Computed values

| formula | case | theory | remark | Ga 2p core-level binding energy shift relative to the Ga average in the defect-free film [eV] |
|---|---|---|---|---|
| amorphous In-Ga mixed oxide with a molar In-to-Ga ratio of 1:5 | Ga atom (neighbours O at 1.88, 1.88 and 1.90 Å; H at 1.53 Å; nearest metal Ga at 2.93 Å; 1.53 Å from the defect) at interstitial H (charge -1; as H on metal; nearest metals Ga at 1.5 Å, Ga at 2.8 Å, Ga at 3.1 Å, Ga at 3.3 Å and In at 3.4 Å) | r2SCAN ΔSCF | not checked against measurements; a learned potential made the glass; usually not the lowest form at this charge; without the cell's charged background, about 0.2 eV higher per unit of positive charge | -0.64 |